DFT results

When NiAl(110) slab, Al/Ni-terminated, with adsorbed atomic Cl is calculated with detailed balance with unit sticking on optB88-vdW//rev-vdW-DF2 (remark: the same calculation in rev-vdW-DF2 missed its lab check on binding energies), the base-10 logarithm of the desorption rate constant in s⁻¹ at 200 °C is -20.5, the base-10 logarithm of the desorption rate constant in s⁻¹ at 300 °C is -14.5 and the base-10 logarithm of the desorption rate constant in s⁻¹ at 400 °C is -10.3.